DFT results

We ran r2SCAN+rVV10 on Cr(110) on B-ended TiB2(0001) (aluminium diboride structure) and found that its work of separation is 5.16 J/m², its work of adhesion (at most twice the metal's surface energy) is 5.16 J/m² and its spacing is 1.72 Å.
When P63mc ZnS(10-10) [4H polytype] on P21/c SrNb2O6(011) is calculated with r2SCAN+rVV10, the work of separation is 0.78 J/m², the shortest distance across is 1.94 Å and the interface dipole is 1.63 eV.
When F-43m BeS(110) on Fm-3m Mg2Sn(110) is calculated with r2SCAN+rVV10, the work of separation is 0.81 J/m², the shortest distance across is 2.52 Å and the interface dipole is 0.07 eV.
We ran r2SCAN+rVV10 on a film of P21/c MoO2(010) on Pnma SnSe(100) (remark: this method failed a lab check: work of separation) and found that its work of separation is 0.35 J/m².
We ran r2SCAN+rVV10 on Pm-3m Sc3InN(100) on Fm-3m CaS(100) (remark: this method failed a lab check: work of separation) and found that its work of separation is 0.78 J/m².
We ran r2SCAN+rVV10 on a film of F-43m ZnSe(110) on Pmc21 ScAlN2(110) [wurtzite (10-10)] and found that its work of separation is 1.05 J/m², its shortest distance across is 1.97 Å and its interface dipole is 1.90 eV.
When Pm-3m HoRh(110) on I-42m Cu2CdSiTe4(110) is calculated with r2SCAN+rVV10 (remark: this method failed a lab check: work of separation), the work of separation is 1.73 J/m².
We ran r2SCAN+rVV10 on I-42d CuInS2(110) on Pnnm InS(100) and found that its work of separation is 0.47 J/m², its shortest distance across is 2.27 Å and its interface dipole is -0.26 eV.
When a film of Pbam PbZrO3(001) on Pnma Sb2S3(100) is calculated with r2SCAN+rVV10, the work of separation is 0.43 J/m², the shortest distance across is 2.08 Å and the interface dipole is -0.27 eV.
When two-layer CdI2O6 is calculated with r2SCAN+rVV10, the work of separation is 0.897 J/m², the shear stiffness is 42.9 GPa/nm and the gap between the layers' outermost nuclei is 1.386 Å.
When the Ta(110)–Ta-ended TaN(10−12) (tungsten carbide type) interface is calculated with r2SCAN+rVV10 (remark: this method failed its lab check), the work of separation is 4.08 J/m², the work of adhesion (at most twice the metal's surface energy) is 4.08 J/m² and the contact angle is 65 degrees.
We ran r2SCAN+rVV10 on a film of P42/mnm IrO2(100) on Pbam Ru5Si3(010) and found that its work of separation is 3.29 J/m², its shortest distance across is 1.69 Å and its contact potential is 1.70 eV.
We ran r2SCAN+rVV10 on the Ga(010)–lithium metasilicate-type Li2SiO3(100) interface (remark: this method failed a lab check: a work of adhesion's change between two substrates) and found that its work of separation is 0.26 J/m², its work of adhesion (at most twice the metal's surface energy) is 0.26 J/m² and its contact angle is 143 degrees.
We ran r2SCAN+rVV10 on a film of Fm-3m ZrN(100) on Cmc21 Cs2S3(110) (remark: this method failed a lab check: work of separation) and found that its work of separation is 0.43 J/m².
When a film of P-6m2 InSe(0001) on I4/m Ga2Te5(100) is calculated with r2SCAN+rVV10, the work of separation is 0.18 J/m², the shortest distance across is 3.64 Å and the interface dipole is 0.05 eV.
When P63/mmc InSe(0001) on Ia-3 Tm2O3(110) is calculated with r2SCAN+rVV10, the work of separation is 0.42 J/m², the shortest distance across is 2.98 Å and the interface dipole is 0.21 eV.
We ran r2SCAN+rVV10 on a film of P63/mcm Hf5Ge3(10-10) on F-43m GaAs(110) (remark: this method failed a lab check: work of separation) and found that its work of separation is 2.53 J/m².
When a film of Fm-3m K2Se(110) on Pnnm InS(100) is calculated with r2SCAN+rVV10, the work of separation is 0.39 J/m², the shortest distance across is 2.24 Å and the interface dipole is -2.48 eV.
When a film of P-3m1 Sc2C(0001) on P21/c As2Se3(010) is calculated with r2SCAN+rVV10 (remark: this method failed a lab check: work of separation), the work of separation is 2.95 J/m².
We ran r2SCAN+rVV10 on a film of I4/mmm In(101) on C2/m AlNbO4(001) (remark: this method failed a lab check: work of separation) and found that its work of separation is 0.38 J/m².
When bilayer MnBi2Te4 is calculated with r2SCAN+rVV10 (remark: this method failed a lab check: work of separation), the work of separation is 0.303 J/m².
We ran r2SCAN+rVV10 on Fm-3m Co(111) on P-4m2 HgCdTe2(100) [zincblende (110)] (remark: this method failed a lab check: work of separation) and found that its work of separation is 1.57 J/m².
We ran r2SCAN+rVV10 on the Cd(0001)–Si3N4(0001) (α-silicon nitride type) interface (remark: this method failed its lab check) and found that its work of separation is 0.42 J/m², its work of adhesion (at most twice the metal's surface energy) is 0.42 J/m² and its contact angle is 95 degrees.
When Sn(100) on MoN(0001) (δ-MoN structure) is calculated with r2SCAN+rVV10, the work of separation is 1.53 J/m², the work of adhesion (at most twice the metal's surface energy) is 1.19 J/m², the contact angle is 0 degrees and the spacing is 1.66 Å.